DFT results

HSE06 hybrid DFT run on Si (elemental silicon), vanadium at a substitutional site, charge 0, spin 1/2, about D2d symmetry, nucleus: Si with 4 Si at 2.35 to 2.36 Å, 5.98 Å from the atom with the most spin, mean of 8 alike (remark: the ground state is unsure; sensitive to the k-mesh; the isotropic part lacks core polarization) finished: weakest principal silicon-29 hyperfine coupling = 4.16 MHz, ²⁹Si hyperfine parameter A2 (principal values ordered by magnitude) = 4.28 MHz, largest-magnitude principal value of the ²⁹Si hyperfine tensor = 7.25 MHz
HSE06 hybrid DFT run on β-trisilicon tetranitride in P63/m, #176, C substituting for Si (CSi), charge -3, spin 1/2, about C1 symmetry, nucleus: Si with 4 N at 1.71 to 1.74 Å, 2.53 Å from the atom with the most spin (remark: this charge is never the stable one; the isotropic part lacks core polarization) finished: weakest principal silicon-29 hyperfine coupling = -56.0 MHz, ²⁹Si hyperfine parameter A2 (principal values ordered by magnitude) = -56.1 MHz, largest-magnitude principal value of the ²⁹Si hyperfine tensor = -67.0 MHz
HSE06 hybrid DFT run on 4H-carborundum, Ni substituting for Si (NiSi), 4H polytype, charge +1, spin 1/2, on the hexagonal site of Si, about Cs symmetry, nucleus: Si with 4 C at 1.87 to 1.89 Å, 3.13 Å from the atom with the most spin, mean of 2 alike (remark: the isotropic part lacks core polarization) finished: weakest principal silicon-29 hyperfine coupling = -11.4 MHz, ²⁹Si hyperfine parameter A2 (principal values ordered by magnitude) = -11.5 MHz, largest-magnitude principal value of the ²⁹Si hyperfine tensor = -17.8 MHz